GeSiO4 (space group C2221); PBEsol; max. Γ phonon freq. (computed cell): 1089 cm⁻¹
zinc-blende InP (space group F-43m); PBE; max. Γ phonon freq. (computed cell): 307.8 cm⁻¹
WTeMo2O12 (space group I4mm); SevenNet-l3i5 (machine-learned potential); max. Γ phonon freq. (computed cell): 1003 cm⁻¹
PtS2, sheet; r2SCAN; max. Γ phonon freq. (computed cell): 351.1 cm⁻¹
NaLiCO3 (space group C2/m); r2SCAN; max. Γ phonon freq. (computed cell): 1473 cm⁻¹
AlN (space group P-6m2); vdW-DF; max. Γ phonon freq. (computed cell): 877.7 cm⁻¹
MgZnO2 (space group P4/mmm); PBEsol+D3(BJ); max. Γ phonon freq. (computed cell): 516.5 cm⁻¹; MgO–ZnO mixing energy (Fm-3m endmembers as reference): -7.325 meV atom⁻¹
cubic Li2S; PBEsol; max. Γ phonon freq. (computed cell): 507.1 cm⁻¹